Crystal  Symmetry  System  Method  Remark  Result  measured
monoclinic Cd1 O6 Y2 Zr1  P2₁/c, #14  -  GGA-PBE  -  formation energy -2.93 eV/atom  -
Y2PF3  Cmmm  -  rVV10  -  theoretical band gap 0.79 eV  -
hexagonal Mo1 Se4 W1  P-6m2, #187  (0001)-plane biaxial strain: +1%  LDA  -  mean electron effective mass 0.50 m_e  -
1T-FeCl₂  P-3m1, #164  -  GGA-PBE  -  theoretical band gap 0.00 eV  -
2H-SiC  -  -  PET-OMat-S (machine-learned potential)  -  shear modulus (Hill average) 186.4 GPa; Young's modulus (Hill average) 431.0 GPa; elastic constant C11 490.0 GPa; elastic constant C12 99.67 GPa; elastic constant C13 39.48 GPa; elastic constant C33 542.1 GPa  SiC (phase not stated): shear modulus = 170 GPa (ceramic, sintered plate, average of nine points, ultrasonic pulse-echo), Young's modulus = 480 GPa (fibre)
Bi1 Ge1 S4 Sb1  -  ultrathin sheet  PW91  doubtful  ionization energy 5.85 eV  -
α-V₂O₅  Pmmn, #59  0.5 GPa  r2SCAN+D3(BJ)-ATM  -  static dielectric constant 17.8  V2O5 (Pmmn) at ambient pressure: static permittivity = 13.84
monoclinic O8 Si3 Zr1  P2/m, #10  -  rigid-ion Morse (force field)  -  volume 9.4 Å³/atom  -
hexagonal S2 Se2 Ti1 W1  P-6m2, #187  -  PBE+D3(BJ)  -  volume 19.1 Å³/atom  -
tetragonal Au1 Cu1 Nb2 Si4  P-4m2, #115  -  PET-MAD-S 1.6 (machine-learned potential)  -  bulk modulus 146 GPa  -
monoclinic Ge1 Ni4 Si3  Pm, #6  -  MACE-MPA-0 (machine-learned potential)  -  volume 12.5 Å³/atom  -
As1 B1  -  ultrathin sheet  GGA-PBE  without LO-TO splitting  highest zone-center phonon frequency 818 cm-1  -
Ga2 Se1 Te1  -  ultrathin sheet, uniaxial strain of +2% parallel to the shortest primitive vector, no Poisson relaxation  HSE06@PBE  -  theoretical smallest direct gap 1.753 eV  -
trigonal Nb1 O6 Zr2  P-3m1, #164  -  PBE+U  doubtful: the average over energy may be far from the value at the Fermi level itself, and can even change the other way  density of states within about 0.2 eV of the Fermi level 0.666 states/eV per atom  -
monoclinic Nb1 O2  C2/m, #12  (001)-plane biaxial strain: +2.25%  PET-OMAD-S (machine-learned potential)  -  energy relative to the unstrained cell 23.52 meV/atom; mean in-plane stress, positive in tension 8.728 GPa  -
cubic Mg1 O2  Pa-3, #205  (110) biaxial strain, ε∥ = +1%, ε⊥ = 0  LDA  -  static dielectric constant 6.4  -